Calculated properties

GGA-PBEsol predicts that Ga4Si3GeO14 in R-3m has an electron effective mass of 0.26 m0.

Stillinger-Weber (force field) predicts that Cd5Se4Te in R3m (-0.5% biaxial strain in the (11-20) plane) has a strain energy of 0.450 meV per atom and a mean in-plane stress σ_∥ (positive = tensile) of -0.501 GPa.